Within DFT (LDA), InMg2Sr (F-43m) is found to have a longitudinal speed of sound in a polycrystal of 4.050 km/s, a transverse speed of sound in a polycrystal of 2.319 km/s and an elastic Debye temperature of 261.2 K. Within DFT (r2SCAN), In3CuN2S2 (P-4m2) is found to have a lowest optical phonon at the zone centre (negative if imaginary) of 62.53 cm⁻¹. ordered Sn0.25Ge0.125Si0.625 (P-42m) was studied in hybrid DFT (HSE06) (remark: without LO-TO splitting), where its top optical phonon equals 449 cm⁻¹. Within DFT (r2SCAN), ordered ZnSe0.5S0.25Te0.25 (I-42m) is found to have a hole mass (harmonic mean over directions) of 0.335 m_e, a highest zone-centre vibration of the computed cell of 291.5 cm⁻¹ and an energy of mixing from Zn4Se3Te and Zn4S3Te in the I-42m structure of -2.245 meV/atom. ordered CaMgSe0.5S1.5 (Amm2) was studied in hybrid DFT (HSE06), where its highest zone-centre vibration of the computed cell equals 350.2 cm⁻¹. CdHg3STe3 (Amm2) (+1.6% biaxial strain in the (001) plane, other dimensions held) was studied in Stillinger-Weber (force field) (remark: without LO-TO splitting), where its top optical phonon equals 326 cm⁻¹. Sn4SrSe2S3 (Immm) (same cell size and shape as SrPb4Se2S3) was studied in r2SCAN+rVV10+SOC, where its computed smallest direct gap equals 0.376 eV. Ba2KAsO5 (Immm) was studied in SevenNet-l3i5 (machine-learned potential), where its bulk modulus equals 60 GPa. InTlNa2Cl4 (P2/m) was studied in DFT (r2SCAN), where its energy of formation equals -1.6 eV per atom. Cr3Si (Fm-3m) (uniaxially strained by +1.6% along [001], zero transverse strain) was studied in r2SCAN-L (remark: doubtful), where its net moment equals 0.5 μB per atom. ordered Zr0.5Ti0.5GeTe (P4mm) was studied in DFT (PBEsol), where its elastic constant C44 equals 79.55 GPa, its Poisson's ratio (Hill average) equals 0.226, its longitudinal speed of sound in a polycrystal equals 5.033 km/s, its transverse speed of sound in a polycrystal equals 2.995 km/s and its elastic Debye temperature equals 364.1 K. GaZn3La (I4mm) was studied in DFT (r2SCAN), where its resistivity at 300 K equals 17 μΩ cm. Within DFT (r2SCAN), InRh2Fe (P4/mmm) (-1.5% strain applied along the [100] axis) is found to have a lattice constant c of 6.258 Å, a density of 10.47 g/cm³, a mean distance to the nearest neighbour of 2.649 Å, a shortest distance from In to its first shell of neighbours of 2.770 Å, a longest distance from In to its first shell of neighbours of 3.136 Å and a mean transverse strain of 0.686 %. Within DFT (LDA), CuAuSc (Cmcm) (remark: doubtful: it includes the strain energy of another functional's geometry) is found to have an energy of formation of -0.5 eV per atom. InAuPtCa (R3m) was studied in DFT (PBEsol), where its density of states within about 0.2 eV of the Fermi level equals 0.437 states/eV per atom, its mean Fermi velocity equals 7.746 10⁵ m/s, its shear modulus (Hill average) equals 26.99 GPa, its Young's modulus (Hill average) equals 69.96 GPa, its elastic constant C11 equals 154.2 GPa and its elastic constant C12 equals 92.83 GPa. Within DFT (r2SCAN), AuCu2Y2Ca (I4mm) (same cell size and shape as CaY2Pt2Au) is found to have a lowest optical phonon at the zone centre (negative if imaginary) of 34.72 cm⁻¹.